Simulation summary

- near-interface Si dangling bond with three C back-bonds at SiO2/4H-SiC(11-20), 0.8 Å into the 4H-SiC from interface 2, total charge 0, reaction: Si-H → bare Si + H in a nearby bond: RPBE + transition-state theory with a kT/h prefactor (remark: one path at one site in one model; the bonds that change differ from those named; an end point may not be fully relaxed; a higher saddle may be missing; more than one step, with one saddle converged; the same calculation in HSE06 missed its lab check) log10 of the zero-point-corrected forward rate per second (at 125 °C) -36.8, log10 of the zero-point-corrected forward rate per second (at 400 °C) -16.3